According to r²SCAN+rVV10 with HSE06 band edges, cubic CdSe (110) on Lu₂Sn₂O₇ (110) has a valence offset (film less substrate) of 1.69 eV and a conduction offset (film less substrate) of -1.37 eV. At the r²SCAN+rVV10 with HSE06 band edges level, La₂Pd₂O₅ (100) on SrZnF₄ (101) shows a valence offset (film less substrate) of 3.83 eV and a conduction offset (film less substrate) of -0.96 eV. According to r²SCAN+rVV10 with HSE06 band edges, SiC (111)B (F4̄3m) on hexagonal MoS₂ (0001) has a valence offset (film less substrate) of -0.08 eV and a conduction offset (film less substrate) of 0.69 eV. At the HSE06 level, P-4m2 InGaP2(100) [zincblende (110)] on F-43m CdS(110) (remark: not checked against measurements) shows a valence offset (film less substrate) of 1.00 eV and a conduction offset (film less substrate) of 0.69 eV. According to r²SCAN+rVV10 with dielectric-dependent hybrid r²SCAN band edges, F-43m CuI(110) on F-43m CdSe(110), fit 2 (remark: this method missed its lab check) has a valence offset (film less substrate) of 0.75 eV and a conduction offset (film less substrate) of 1.93 eV. At the r²SCAN+rVV10 with HSE06 band edges level, Ca₄As₂O (001) on MgTe (101̄0) shows a valence offset (film less substrate) of 1.03 eV and a conduction offset (film less substrate) of -0.22 eV. At the r²SCAN+rVV10 with HSE06 band edges level, ZnSnSb₂ (110) on AgI (110) (remark: not checked against measurements) shows a valence offset (film less substrate) of 1.13 eV and a conduction offset (film less substrate) of -0.78 eV. At the r²SCAN+rVV10 with HSE06 band edges level, Fd-3m MgSc2S4(100) on I-42m Cu2CdSnS4(001) shows a valence offset (film less substrate) of -1.71 eV and a conduction offset (film less substrate) of -0.17 eV. At the r²SCAN+rVV10 with HSE06 band edges level, K₂PdCl₆ (100) on PbSe (100) shows a valence offset (film less substrate) of -2.11 eV. According to r²SCAN+rVV10 with HSE06 band edges, R-3m NaInS2(10-14) on F-43m ZnSe(110) has a valence offset (film less substrate) of -1.15 eV and a conduction offset (film less substrate) of -0.69 eV. At the r²SCAN+rVV10 with HSE06 band edges level, cubic HfO₂ (110) on Sc₂S₃ (001) shows a valence offset (film less substrate) of -1.38 eV and a conduction offset (film less substrate) of 2.12 eV. According to r²SCAN+rVV10 with HSE06 band edges, MgO (100) on cubic HfO₂ (111) has a valence offset (film less substrate) of 0.32 eV and a conduction offset (film less substrate) of 1.58 eV. According to r²SCAN+rVV10 with HSE06 band edges, Pmn21 Cu3PSe4(110) on F-43m InSb(100) has a valence offset (film less substrate) of -0.65 eV and a conduction offset (film less substrate) of 0.34 eV. According to r²SCAN+rVV10, ZnSnSb₂ (110) on CdZnTe₂ (112) [zincblende (110)], fit 2 (remark: not checked against measurements) has a valence offset (film less substrate) of 0.68 eV and a conduction offset (film less substrate) of -0.39 eV. According to HSE06, AlInP₂ (001) [zincblende (100)] on CuBr (100), fit 2 (remark: this method missed its lab check) has a valence offset (film less substrate) of -0.27 eV and a conduction offset (film less substrate) of -0.26 eV. At the r²SCAN+rVV10 with HSE06 band edges level, P63mc ZnS(10-10) [4H polytype] on P2/c InNbO4(11-1) shows a valence offset (film less substrate) of 1.99 eV and a conduction offset (film less substrate) of 0.56 eV.